formula	symmetry	system	theory	mean-field Curie temperature by the fit to orders in HSE06 [K]	Curie-Weiss temperature by the fit to orders in HSE06 [K]
NiMnSb2O6	C2/c	transition: Curie	HSE06 fit to orders	145	135